compound, space group, functional, isotropic shear modulus μ (Hill approximation) [GPa], Young's modulus (Voigt–Reuss–Hill average) [GPa], C11 [GPa], C12 [GPa], C13 [GPa], C33 [GPa]
CrCoPd2, P4/mmm, MACE-MPA-0 (machine-learned potential), 89.47, 227.0, 225.7, 104.1, 133.5, 310.5